Computed values

cubic diamond (Fd-3m) with 3.12% substitution of C by Ga (dopant density 5.5×10²¹ cm⁻³), periodically repeated neutral dopants, lattice constants fixed at the undoped r2SCAN values, no SOC by LAK on r²SCAN geometries (remark: not checked against measurements; its carriers are neither clearly free nor bound; the valence band edge is ill-defined) → calculated mean in-gap impurity-band position ⟨E_IB⟩ − E_VBM 0.34 eV, calculated low-energy edge of the impurity band in the forbidden gap, measured from the VB top -0.29 eV, calculated energy above the VBM of the top of the impurity band in the bandgap 1.01 eV, electron occupancy of the impurity band in the bandgap 59 %, Ga character of the in-gap impurity band 21 %, contribution from the neighbours of Ga to the impurity band in the band gap 33 %